Compound, Symmetry, Case, Method, Result
CoNiSi4, P4/mmm, "(101)-oriented surface, thickness t = 12.4 Å", GGA-PBE, ⟨d_NN⟩ 2.305 Å; separation of the film's two opposite outermost atomic planes 10.72 Å; separation of the closest pair of atoms 2.273 Å
ordered Al0.5Ga0.5N, P3m1, "(11-20)-oriented surface, thickness t = 6.3 Å", GGA-PBE, ⟨d_NN⟩ 1.857 Å; separation of the film's two opposite outermost atomic planes 4.901 Å; separation of the closest pair of atoms 1.785 Å
Sb2SeS2, -, 2D sheet, GGA-PBE, ⟨d_NN⟩ 2.556 Å; vertical height h between the lowest and highest atoms 5.314 Å; lattice parameter a 7.834 Å; lattice parameter b 10.97 Å; mean nearest-neighbour (NN) separation for sulfur 2.527 Å; mean nearest-neighbour (NN) separation for selenium 2.694 Å
BiScSe2Te, R3m, "2D sheet, 1 layer thick", PBE+D3(BJ), ⟨d_NN⟩ 2.835 Å; vertical height h between the lowest and highest atoms 6.857 Å; lattice parameter a 4.047 Å
AgCuAl2, -, "(110)-oriented slab, t ≈ 8 Å, outermost Ag atoms replaced with Au", LDA, ⟨d_NN⟩ 2.576 Å; vertical height h between the lowest and highest atoms 6.363 Å; nearest-neighbour separation between a substitutional atom and the host film 2.646 Å
InLiO, P4/mmm, "(110)-oriented surface, thickness t = 4.3 Å", GGA-PBE, ⟨d_NN⟩ 2.137 Å; separation of the film's two opposite outermost atomic planes 2.421 Å; separation of the closest pair of atoms 2.074 Å
beta-V2O5, -, "2D sheet, 1 layer thick", PBE+D3(BJ), ⟨d_NN⟩ 1.698 Å; vertical height h between the lowest and highest atoms 7.086 Å; lattice parameter a 3.538 Å; lattice parameter b 6.308 Å
TaPt3, Pmmn, "(100) surface, 9.1 Å film", r²SCAN, ⟨d_NN⟩ 2.684 Å; separation of the film's two opposite outermost atomic planes 6.972 Å; separation of the closest pair of atoms 2.621 Å
C40 TaSi2, P6222, "(0001)-oriented surface, thickness t = 6.6 Å", GGA-PBE, ⟨d_NN⟩ 2.607 Å; separation of the film's two opposite outermost atomic planes 4.549 Å; separation of the closest pair of atoms 2.557 Å
TlGaTe2, I4/mcm, "(100)-oriented surface, thickness t = 12.5 Å", r²SCAN, ⟨d_NN⟩ 2.849 Å; separation of the film's two opposite outermost atomic planes 11.41 Å; separation of the closest pair of atoms 2.626 Å
CaAgGaSb2, P3m1, "(11-20)-oriented surface, thickness t = 6.8 Å", GGA-PBEsol, ⟨d_NN⟩ 2.750 Å; separation of the film's two opposite outermost atomic planes 5.295 Å; separation of the closest pair of atoms 2.603 Å
Sr2HfSnO6, I4/m, "(100)-oriented surface, thickness t = 11.4 Å", GGA-PBEsol, ⟨d_NN⟩ 2.114 Å; separation of the film's two opposite outermost atomic planes 10.68 Å; separation of the closest pair of atoms 1.922 Å
Mo3Se2S4, -, 2D sheet, GGA-PBE, ⟨d_NN⟩ 2.440 Å; vertical height h between the lowest and highest atoms 3.450 Å; lattice parameter a 5.587 Å; mean separation ⟨d⟩ between selenium and its 3 closest neighbors 2.546 Å; mean separation ⟨d⟩ between sulfur and its 3 closest neighbors 2.411 Å
WSn2, P6222, "(0001) surface, 10.0 Å film", r²SCAN, ⟨d_NN⟩ 2.768 Å; separation of the film's two opposite outermost atomic planes 7.788 Å; separation of the closest pair of atoms 2.682 Å
PdZn, R-3m, "(11-20) surface, 5.7 Å film", LDA, ⟨d_NN⟩ 2.493 Å; separation of the film's two opposite outermost atomic planes 4.204 Å; separation of the closest pair of atoms 2.476 Å
TiAsI, P3m1, "2D sheet, 2 layers thick", rev-vdW-DF2, ⟨d_NN⟩ 2.634 Å; vertical height h between the lowest and highest atoms 9.475 Å; average spacing between neighboring layers 6.293 Å
TiPtSi2, Pmn21, "(100)-oriented surface, thickness t = 4.0 Å", r²SCAN, ⟨d_NN⟩ 2.448 Å; separation of the film's two opposite outermost atomic planes 2.286 Å; separation of the closest pair of atoms 2.409 Å
ScSnSbTe4, R3m, "2D sheet, 1 layer thick", rev-vdW-DF2, ⟨d_NN⟩ 3.002 Å; vertical height h between the lowest and highest atoms 10.89 Å; lattice parameter a 4.284 Å
CoAg, P-6m2, "(11-20)-oriented surface, thickness t = 6.7 Å", GGA-PBEsol, ⟨d_NN⟩ 2.438 Å; separation of the film's two opposite outermost atomic planes 5.681 Å; separation of the closest pair of atoms 2.196 Å
ordered In0.5Ga0.5Sb, Cm, "(010)-oriented surface, thickness t = 11.4 Å", GGA-PBEsol, ⟨d_NN⟩ 2.871 Å; separation of the film's two opposite outermost atomic planes 9.430 Å; separation of the closest pair of atoms 2.813 Å
C40 NbSi2, -, "(0001)-oriented surface, thickness t = 6.6 Å", r²SCAN, ⟨d_NN⟩ 2.582 Å; separation of the film's two opposite outermost atomic planes 4.451 Å; separation of the closest pair of atoms 2.562 Å
ordered InTe0.25Se0.25S0.5, Pm, "2D sheet, 1 layer thick", r²SCAN+D3(BJ), ⟨d_NN⟩ 2.583 Å; vertical height h between the lowest and highest atoms 5.619 Å; lattice parameter a 4.019 Å; lattice parameter b 6.916 Å
PdSeS, P21/c, "(001)-oriented surface, thickness t = 5.8 Å", GGA-PBEsol, ⟨d_NN⟩ 2.268 Å; separation of the film's two opposite outermost atomic planes 4.790 Å; separation of the closest pair of atoms 2.116 Å
hcp Zn, P63/mmc, "(10-10) surface, 9.2 Å film", GGA-PBE, ⟨d_NN⟩ 2.656 Å; separation of the film's two opposite outermost atomic planes 7.391 Å; separation of the closest pair of atoms 2.656 Å
Mn3Ge, P63/mmc, "(0001)-oriented surface, thickness t = 8.2 Å", GGA-PBEsol, ⟨d_NN⟩ 2.409 Å; separation of the film's two opposite outermost atomic planes 6.565 Å; separation of the closest pair of atoms 2.364 Å
TiAl2, Cmmm, "(100) surface, 5.9 Å film", GGA-PBEsol, ⟨d_NN⟩ 2.738 Å; separation of the film's two opposite outermost atomic planes 4.074 Å; separation of the closest pair of atoms 2.712 Å
ordered Hf0.8Zr0.2Se2, C2/m, "2D sheet, 2 layers thick", r²SCAN+D3(BJ), ⟨d_NN⟩ 2.664 Å; vertical height h between the lowest and highest atoms 9.344 Å; average spacing between neighboring layers 6.219 Å
2H-SnS2, P-3m1, "2D sheet, 2 layers thick", r²SCAN+D3(BJ), ⟨d_NN⟩ 2.569 Å; vertical height h between the lowest and highest atoms 8.890 Å; average spacing between neighboring layers 5.962 Å
Al2MnCu, P4/mmm, "(110) surface, 4.0 Å film", GGA-PBE, ⟨d_NN⟩ 2.543 Å; separation of the film's two opposite outermost atomic planes 2.295 Å; separation of the closest pair of atoms 2.513 Å
NbSiAs, P4/nmm, "(100) surface, 10.4 Å film", GGA-PBEsol, ⟨d_NN⟩ 2.564 Å; separation of the film's two opposite outermost atomic planes 8.691 Å; separation of the closest pair of atoms 2.431 Å
PtSi4, P4/nbm, "(101)-oriented surface, thickness t = 7.3 Å", GGA-PBE, ⟨d_NN⟩ 2.417 Å; separation of the film's two opposite outermost atomic planes 5.856 Å; separation of the closest pair of atoms 2.357 Å
ordered CuIn0.5Ga0.5O2, P-3m1, "(11-20)-oriented surface, thickness t = 6.4 Å", GGA-PBE, ⟨d_NN⟩ 1.889 Å; separation of the film's two opposite outermost atomic planes 5.179 Å; separation of the closest pair of atoms 1.848 Å